Simulation summary

According to r²SCAN+rVV10, a single In adatom on Ta(110) has a nearest-neighbor Ta distance at the saddle point of the minimum-barrier hop of 2.88 Å, a vertical distance above the clean surface's outermost atom at the saddle of the minimum-barrier hop of 2.43 Å, a net Bader charge at the saddle point of the lowest-energy hopping path of 0.00 e and an adatom spin moment magnitude (Hirshfeld) at the lowest-barrier hopping saddle point of 0.20 Bohr magnetons.